Simulation summary

Formula	Symmetry	Case	Functional	Result
O13 Ta6	No. 12	(001)-plane biaxial strain: +0.8%	GGA-PBEsol	DOS within ~0.4 eV of E_F 0.258 states/eV per atom; E(ε) − E(0) 2.315 meV atom⁻¹; average of the two in-plane principal stresses (tension taken as positive) 3.322 GPa
Nb1 S8 W3	No. 25	+1.2% uniaxial strain parallel to [001]	GFN1-xTB (tight binding)	DOS within ~0.4 eV of E_F 0.308 states/eV per atom; E(ε) − E(0) 1.266 meV atom⁻¹; uniaxial stress (tension positive) 1.921 GPa